Computed values

Au₃Cu (P2₁/m); HSE06 (remark: doubtful: it includes the strain energy of another functional's geometry); formation energy: -0.04 eV/atom; vs lab value: Au3Cu (phase not stated): formation enthalpy -16.1 kJ/mol (298 K)
Hg2Zn6SeSTe6 (Cm); HSE06; formation energy: -0.54 eV/atom
InB₄P₅ (R3m); MS-B86bl (remark: doubtful: it includes the strain energy of another functional's geometry); formation energy: -0.23 eV/atom
MnAu2Al (Pmmm); PBEsol; formation energy: -0.21 eV/atom